PBE0-D3(BJ)//ωB97X-D3(BJ) run on CH₂ClCH₂ + H⁻ channel of DEA to gaseous C₂H₅Cl, parent molecule: chloroethane (remark: not checked against measurements) finished: thermochemical threshold energy at 0 K = 3.56 eV